First-principles data

crystal, symmetry, method, average distance from Sb to its 5 nearest neighbors [Å]
strontium metaantimonate, C2/m, r²SCAN, 1.991